Q: What does PBEsol ΔSCF on r2SCAN+rVV10 geometries give for an O atom (bonded to H and C, and to Hf of the surface; donating an H bond to O) of intact adsorbed iPrOH on monoclinic HfO2(001) hydroxylated to 7.6 bridged OH groups/nm² (adsorbate coverage of 0.95 per nm²) (remark: not checked against measurements)?
A: The O 1s BE shift vs. O bound to H and C in IPA vapor is -0.23 eV.